crystal  symmetry  theory  atomic volume [Å³ per atom]
Rb3RhF6  P-3m1, trigonal  SevenNet-0 (machine-learned potential)  23.6